{"compound": "In3RuSc", "space_group": "#221", "method": "r2SCAN meta-GGA", "electronic density of states at the Fermi level N(EF) [per eV per atom]": 0.29}
{"compound": "Ba3Mg2In", "space_group": "Cmmm", "method": "r2SCAN meta-GGA", "shear modulus μ [GPa]": 11.0, "Young's modulus E [GPa]": 27.6, "Poisson ratio": 0.26, "theoretical density [g/cm3]": 3.92, "bulk modulus [GPa]": 18.9, "universal anisotropy index (5G_V/GR + KV/KR − 6)": 3.2}
{"compound": "Ag3ScLa4", "space_group": "#47", "method": "r2SCAN meta-GGA", "La 5d partial density of states at the Fermi level per eV per La atom": 1.18, "La 4f partial density of states at the Fermi level per eV per La atom": 0.12, "Sc 3d partial density of states at the Fermi level per eV per Sc atom": 1.14, "Ag 4d partial density of states at the Fermi level per eV per Ag atom": 0.077}
{"compound": "Pt8As", "space_group": "#139", "method": "r2SCAN meta-GGA", "mean ε2 over 800–2500 nm (interband only, no Drude term)": 70}